First-principles data

We ran MACE-MPA-0 (machine-learned potential) on MgCdZn6O8 [Cm] (+0.5% biaxial strain in the (001) plane) and found that its energy relative to the unstrained cell is 0.308 meV/atom and its mean in-plane stress, positive in tension is 0.767 GPa.

We ran MACE-MPA-0 (machine-learned potential) on CoAgNi [P3m1] (-1.5% uniaxial strain along [0001]) and found that its energy relative to the unstrained cell is 2.036 meV/atom and its uniaxial stress, positive in tension is -3.269 GPa.

We ran PET-MAD-S 1.6 (machine-learned potential) on Ti$_2$NbTa$_2$C$_5$ [R3m, rhombohedral] (-1.5% biaxial strain in the (0001) plane) and found that its energy relative to the unstrained cell is 6.920 meV/atom and its mean in-plane stress, positive in tension is -6.955 GPa.

We ran DFT (LDA) on AlGa$_3$N$_2$P$_2$ [P3m1, trigonal] (+1.6% biaxial strain in the (0001) plane) (remark: doubtful: it includes the strain energy of another functional's geometry) and found that its energy relative to the unstrained cell is 10.97 meV/atom.

When NaLiNb$_2$O$_6$ [R3, rhombohedral] (+1.6% biaxial strain in the (11-20) plane) is calculated with PET-OMAD-S+D3(BJ) (machine-learned potential), the energy relative to the unstrained cell is 3.861 meV/atom and the mean in-plane stress, positive in tension is 3.413 GPa.

We ran DFT (PBEsol) on Ga$_2$Al$_3$As$_3$Sb$_2$ [R3m, rhombohedral] (+1% biaxial strain in the (11-20) plane) and found that its energy relative to the unstrained cell is 1.717 meV/atom and its mean in-plane stress, positive in tension is 1.179 GPa.

We ran PET-OMat-S+D3(BJ) (machine-learned potential) on BaTiO$_3$ [Amm2, orthorhombic] (+1.5% biaxial strain in the (010) plane) and found that its energy relative to the unstrained cell is 5.282 meV/atom and its mean in-plane stress, positive in tension is 4.123 GPa.

When In$_7$P$_4$As$_3$ [Cm, monoclinic] (+2.4% biaxial strain in the (001) plane) is calculated with GFN1-xTB (tight binding), the energy relative to the unstrained cell is 9.404 meV/atom and the mean in-plane stress, positive in tension is 2.315 GPa.